Simulation summary

Sr3PtAl2InSn2 (space group Amm2) was studied in PET-OMAD-S (machine-learned potential), where its enthalpy of formation equals -0.61 eV atom⁻¹.